{"formula": "Hf4WC5", "sg": "R-3m", "case": "+2.4% uniaxial strain along [0001]", "xc": "DFT (r2SCAN)", "electronic density of states near the Fermi level (within about 0.2 eV) [states/eV per atom]": 0.164}